compound & space group & case & theory & remark & result \\
\hline
InAlSb2 & P-4m2 & -0.8% biaxial strain parallel to (001) & HSE06 & - & lowest optical phonon frequency at Γ (imaginary shown as negative) 40.49 cm⁻¹ \\
MgTiF6 (magnesium hexafluorotitanate) & R-3 & - & PET-MAD-S 1.6 (machine-learned potential) & without LO-TO splitting & highest optical phonon frequency at Γ 654 cm⁻¹ \\